Calculated properties

Task: estimate the PBEsol result for the tetragonal RhIr2Cr (100) surface (I4/mmm) (film thickness 5.7 Å).
Answer: mean nearest-neighbour distance 2.592 Å, film thickness measured between the outermost atomic centers 3.667 Å and minimum atomic pair distance r_min 2.568 Å

Task: estimate the PBEsol result for the Sc_{Se}[0] defect in tetragonal Sc5Se4S (I4/m) (30-atom cell, μ_i = μ_i(pure element)).
Answer: formation energy 5.63 eV